According to ωB97X-D3(BJ), the gas-phase reaction between Ti(CH₃)Cl₃ and SiF₂ yielding the insertion product Ti(SiF₂CH₃)Cl₃ has a titanium–carbon distance across the broken bond in the product of 3.68 Å, a Mayer bond order (MBO) of the cleaved Ti–C bond in the product of 0.03, a Ti–Si internuclear separation for the product's new bond of 2.51 Å, a Mayer bond index for the Ti-Si bond formed in the product of 0.91, a Si–C internuclear separation for the product's new bond of 1.85 Å and a Mayer bond index for the Si-C bond formed in the product of 1.15.
According to ωB97X-D3(BJ), the reactant complex of the gas-phase ligand exchange Ti(CH3)2Cp2 + AlH3 → TiH(CH3)2Cp + AlH2Cp (singlet) has a Ti-C bond length (bond that breaks during the reaction) of 2.34 Å, a Mayer bond order of the Ti–C bond broken in the reaction of 2.19, an Al-H bond length (bond that breaks during the reaction) of 1.60 Å, a Mayer bond order of the Al–H bond broken in the reaction of 0.85, a Ti-H internuclear distance for the bond formed in going from reactants to products of 3.22 Å and a MBO(Ti–H) for the bond formed during the reaction of 0.10.
At the ωB97X-D3(BJ) level, the reactant complex (RC) for Ti(CH₃)Cl₃ + HN(CH₃)₂ → Ti(N(CH₃)₂)Cl₃ + CH₄ (protolysis, gas phase) (singlet) shows a Ti-C bond length (bond that breaks during the reaction) of 2.05 Å, a Mayer bond order of the Ti–C bond broken in the reaction of 1.16, a H-N bond length (bond that breaks during the reaction) of 1.02 Å, a Mayer bond order of the H–N bond broken in the reaction of 0.94, a Ti-N internuclear distance for the bond formed in going from reactants to products of 2.30 Å and a MBO(Ti–N) for the bond formed during the reaction of 0.40.